orthorhombic sulphur dioxide (space group Aea2)
functional: derived from diffusion Monte Carlo on cohesion (with LDA's fixed nodes, against r2SCAN+rVV10)
decrease in cohesive energy E_coh with diffusion Monte Carlo (DMC): 0.23 eV atom⁻¹

tetragonal barium carbide
functional: derived from diffusion Monte Carlo on cohesion (with LDA's fixed nodes, against r2SCAN)
decrease in cohesive energy E_coh with diffusion Monte Carlo (DMC): 0.04 eV atom⁻¹

SbSeI (space group P3m1)
functional: derived from diffusion Monte Carlo on cohesion (with LDA's fixed nodes, against r2SCAN+rVV10)
decrease in cohesive energy E_coh with diffusion Monte Carlo (DMC): 0.24 eV atom⁻¹

orthorhombic Sc2SeS2 (space group Immm)
functional: derived from diffusion Monte Carlo on cohesion (with LDA's fixed nodes, against r2SCAN)
decrease in cohesive energy E_coh with diffusion Monte Carlo (DMC): 0.12 eV atom⁻¹

monoclinic AsSeI (space group C2/m)
functional: derived from diffusion Monte Carlo on cohesion (with LDA's fixed nodes, against r2SCAN+rVV10)
decrease in cohesive energy E_coh with diffusion Monte Carlo (DMC): 0.26 eV atom⁻¹

BeH2 (space group I-42d)
functional: derived from diffusion Monte Carlo on cohesion (with LDA's fixed nodes, against r2SCAN)
decrease in cohesive energy E_coh with diffusion Monte Carlo (DMC): 0.12 eV atom⁻¹

monoclinic barium diselenide (space group C2/c)
functional: derived from diffusion Monte Carlo on cohesion (with LDA's fixed nodes, against r2SCAN+rVV10)
decrease in cohesive energy E_coh with diffusion Monte Carlo (DMC): 0.17 eV atom⁻¹

tetragonal RbClF2 (space group P4/mmm)
functional: derived from diffusion Monte Carlo on cohesion (with LDA's fixed nodes, against r2SCAN+rVV10)
decrease in cohesive energy E_coh with diffusion Monte Carlo (DMC): 0.16 eV atom⁻¹

PbFCl-type calcium hydride bromide
functional: derived from diffusion Monte Carlo on cohesion (with LDA's fixed nodes, against r2SCAN+rVV10)
decrease in cohesive energy E_coh with diffusion Monte Carlo (DMC): 0.12 eV atom⁻¹

monoclinic chlorine trifluoride oxide (space group Cm)
functional: derived from diffusion Monte Carlo on cohesion (with LDA's fixed nodes, against r2SCAN+rVV10)
decrease in cohesive energy E_coh with diffusion Monte Carlo (DMC): 0.38 eV atom⁻¹

hexagonal ScHSe (space group P-6m2)
functional: derived from diffusion Monte Carlo on cohesion (with LDA's fixed nodes, against r2SCAN)
decrease in cohesive energy E_coh with diffusion Monte Carlo (DMC): 0.08 eV atom⁻¹

rhombohedral zirconium diiodide (space group R3m)
functional: derived from diffusion Monte Carlo on cohesion (with LDA's fixed nodes, against r2SCAN+rVV10)
decrease in cohesive energy E_coh with diffusion Monte Carlo (DMC): 0.01 eV atom⁻¹

1T-Sc2CCl2 (space group P-3m1)
functional: derived from diffusion Monte Carlo on cohesion (with LDA's fixed nodes, against r2SCAN+rVV10)
decrease in cohesive energy E_coh with diffusion Monte Carlo (DMC): 0.28 eV atom⁻¹

cubic lithium antimonide
functional: derived from diffusion Monte Carlo on cohesion (with LDA's fixed nodes, against r2SCAN+rVV10)
decrease in cohesive energy E_coh with diffusion Monte Carlo (DMC): 0.07 eV atom⁻¹

rhombohedral NaSbTe2 (space group R-3m)
functional: derived from diffusion Monte Carlo on cohesion (with LDA's fixed nodes, against r2SCAN)
decrease in cohesive energy E_coh with diffusion Monte Carlo (DMC): -0.02 eV atom⁻¹

monoclinic iodine dioxide (space group C2)
functional: derived from diffusion Monte Carlo on cohesion (with LDA's fixed nodes, against r2SCAN+rVV10)
decrease in cohesive energy E_coh with diffusion Monte Carlo (DMC): 0.29 eV atom⁻¹

orthorhombic iodine
functional: derived from diffusion Monte Carlo on cohesion (with LDA's fixed nodes, against r2SCAN+rVV10)
decrease in cohesive energy E_coh with diffusion Monte Carlo (DMC): 0.17 eV atom⁻¹